[PBE] ScGaB2N4 [Amm2], +1% uniaxial strain along [010]: theoretical lowest direct bandgap = 1.987 eV
[PBEsol] CaCdMo2O8 [I-4], under biaxial strain of -0.5% in the (100) plane: theoretical lowest direct bandgap = 2.679 eV